DFT results

DD-r²SCAN gives Mo_Ga in β-gallium oxide (No. 12) (at the Ga site with 6 O neighbors (average distance 2.00 Å), spin moment 0 μB in the +3 charge state and 1 μB in the +2 charge state, with the +3 charge state in a metastable structure) (remark: such values missed their lab check) an emission width at 0 K (electron capture at charge +3) of 0.54 eV.

hybrid DFT (HSE06) gives Ge dangling bond back-bonded to three Ge atoms, plus added OH, near the GeO₂/Ge(001) interface (Ge side of interface 1, d = 0.8 Å) (remark: one site in one model; the site was built around H, so may be tight; a lower structure may be missing; not checked against measurements) a binding energy (positive if bound) relative to a free OH radical (charge 0 before and after) of 3.44 eV, a binding energy (positive if bound) relative to a free OH radical (Fermi level at the VBM of Ge) of 3.44 eV, a binding energy (positive if bound) relative to a free OH radical (Fermi level at mid-gap of Ge) of 3.16 eV and a binding energy (positive if bound) relative to a free OH radical (Fermi level at the CBM of Ge) of 2.83 eV.